DFT results

Compound & Symmetry & Case & Theory & Remark & Result \\
\hline
zincblende InAs & - & interstitial H atom, q = +1, n_def = 1 × 10²⁰ cm⁻³, no scattering by free carriers & PBEsol (partly with r2SCAN force constants) + T-matrix and Boltzmann transport & the same calculation in r2SCAN missed its lab check on dopants that give free carriers; the defect's scattering is probably a little low; the host's gap nearly or wholly closes in this functional; rough, as an atom is too loosely held to be harmonic & reduction of the lattice thermal conductivity at 300 K 51 %; added thermal resistivity at 300 K 49 m K/kW \\
indium gallium zinc oxide (InGaZnO4) & P2/m, No. 10 & defect pair of Si substituting for Ga and a vacancy on the Ga sublattice, Ga and Zn ordered in rows, charge -1, spin 1/2, about C1 symmetry, nucleus: Si with 4 O at 1.60 to 1.68 Å, part of the defect, 5.35 Å from the atom with the most spin & DFT-HSE06 & this charge is never the stable one; the isotropic part lacks core polarization & isotropic ²⁹Si hyperfine coupling a 0.03 MHz; axial ²⁹Si hyperfine coupling b (A∥ = a + 2b) -0.08 MHz \\
substitutional Pt atom in the top layer of Rh(110) & - & - & r2SCAN+rVV10 on rescaled rev-vdW-DF2 geometries & the same calculation in rev-vdW-DF2 missed its lab check on pure metals; run without spin, though it may be magnetic & substitution energy (Pt taken from solid Pt, Rh returned to solid Rh) -0.39 eV; segregation energy (from the like site 5.2 Å deep, negative if this site is favored) -0.33 eV \\
clean, distorted cubic TaN(100) surface & - & N atom (in N2; bonded to N) of reacted N2O (split into N2 (on Ta) and O (on Ta)), at a coverage of 0.65/nm² & r2SCAN+rVV10 & the thin slab distorts; the surface is metastable, as it has a lower form; other products may be lower & bond length N-N 1.11 Å; height above the adsorbate-free surface's top heavy atom 2.6 Å \\
bixbyite In2O3 & Ia-3, No. 206 & interstitial O, ground-state structure at each charge state q & DFT-r2SCAN & not checked against measurements & relaxation volume (charge 0) 8.0 Å³; slope of the formation energy with tensile biaxial strain in the (001) plane (charge 0, minimum over orientations) -107 meV/%; slope of the formation energy with tensile biaxial strain in the (001) plane (charge 0, maximum over orientations) -55 meV/%; slope of the formation energy with tensile strain under uniaxial stress along [110] (charge 0, minimum over orientations) -66 meV/%; slope of the formation energy with tensile strain under uniaxial stress along [110] (charge 0, maximum over orientations) -6 meV/% \\
Co monomer on Ru(0001) with a quarter of the first-layer atoms replaced by In & - & - & DFT-PBEsol & the added element's arrangement is assumed & distance to the nearest Ru atom (at its lowest site) 2.32 Å; height above the clean surface's outermost atom (at its lowest site) 0.96 Å; Bader charge (at its lowest site) 0.04 e; magnitude of its Hirshfeld spin moment (at its lowest site) 1.62 μB \\
3C-SiC & F-43m & interstitial Cu, charge +1, no free-carrier scattering & r2SCAN + T-matrix and Boltzmann transport & this method missed its lab check on dopants that give free carriers; the defect's scattering is probably a little low; may not be converged in the phonon mesh; rough, as it's largely extrapolated to long waves & lattice thermal conductivity at 300 K (1e21 defects/cm³) 84.1 W/(m K) \\
Σ9(114)[1-10] symmetric tilt GB in fcc Au & - & - & PBEsol+SOC + Landauer transport & the same calculation in r2SCAN missed its lab check; a lower structure may exist; may depend on the cell's size & specific resistance 0.172 fΩ m²; mean electron reflection probability 13.1 %; Landauer conductance per area 0.7632 ×10¹⁵ S/m² \\
La on Ru's site in amorphous Ru50Ta50 & - & mean over sites & RPBE on r2SCAN geometries & not checked against measurements; a learned potential made the glass; only 2 sites gave a value & substitution energy (against bulk La and bulk Ru) 2.88 eV \\
gas-phase dissociation Si2Me6 → SiMe2(SiMe3) + CH3 & - & - & B2GP-PLYP-D3(BJ)//ωB97X-D3(BJ) & not checked against measurements & bond dissociation energy at 0 K 3.65 eV \\
Mo(110)-(2×1) with 0.5 ML of O in threefold hollow sites & - & N atom (bonded to C and N, and to Mo of the surface) of intact adsorbed 1,2,4-triazole, at a coverage of 0.89/nm² & r2SCAN on r2SCAN+rVV10 geometries & - & Bader charge of N (ground state) -0.83 e; Bader charge of N (with the core hole, counting its charge) -0.85 e; adsorbate's gain of Bader electrons with the core hole (which overstates the charge transfer) 0.65 \\
4H-SiC:Ge (P63mc, 1.56% of C sites, [Ge] = 7.6×10²⁰ cm⁻³) & - & periodic supercell, dopant charge state q = 0, k site next to 4 Si, undoped r2SCAN cell parameters, site point group 3m, SOC not included & HSE06 on r2SCAN geometries & not checked against measurements; another form is close in energy, and other methods may prefer it & band velocity relative to the undoped band's (corrected for the array's band folding, conduction band, at the level that one electron per dopant would reach) 0.97; spectral weight kept by the unfolded band (conduction band, at the level that one electron per dopant would reach) 94 %; share of the band on Ge (conduction band, at the level that one electron per dopant would reach) 1.6 %; share of the band on the replaced atom before doping (conduction band, at the level that one electron per dopant would reach) 0.7 % \\
α-cristobalite SiO2(101) with 4.9 Q³ silanols/nm² & - & C atom (in a molecule with no bond to the surface; bonded to H, 2 C and Ru; one of 5 alike) of intact adsorbed (2,4-dimethylpentadienyl)(ethylcyclopentadienyl)ruthenium, at a coverage of 0.61/nm² & HSE06 ΔSCF on r2SCAN+rVV10 geometries & not checked against measurements & core-level C 1s binding-energy shift (relative to C bonded to H, 2 C and Ru in gaseous Ru(EtCp)(dmpd), 1.43, 1.43 and 2.19 Å from its heavy neighbours) 0.37 eV \\
one Cu atom on free-standing graphene with a six-atom hole (one ring) whose 6 rim atoms are replaced by N & - & - & HSE06+rVV10 on r2SCAN+rVV10 geometries & the same calculation in r2SCAN+rVV10 missed its lab check & binding energy (at its deepest site, against the free atom, positive if bound) 3.32 eV; energy relative to an adatom on the pristine sheet (at its deepest site) -3.07 eV \\
a-In–Ga–Zn–O with cation ratio In:Ga:Zn = 2:1:2 & - & In atom (bonded to 5 O; to 6 O without the defect; 2.54 Å from the defect) at an O vacancy (charge +2; the missing O was bonded to 3 In; nearest metals In at 2.5 Å, In at 2.5 Å, In at 2.5 Å, In at 3.3 Å and Zn at 3.4 Å) & HSE06 on r2SCAN geometries & such values missed their lab check, which had only other elements; a learned potential made the glass; includes a lasting rearrangement of the glass; the sign means little, as η is near 1 & quadrupole coupling C_Q of ¹¹⁵In -314 MHz \\
Ga-doped wurtzite Al0.75Sc0.25N with Ga on 8.33% of cation sites & - & (0001) monodomain film, in-plane biaxial strain -1%, a single quasi-random Al32Sc12Ga4N48 configuration & r2SCAN+rVV10 & not checked against measurements & piezoelectric constant e33 1.83 C/m²; piezoelectric constant e31 -0.73 C/m²; piezoelectric constant e15 -0.35 C/m²; piezoelectric constant e31,f of a clamped film -1.58 C/m² \\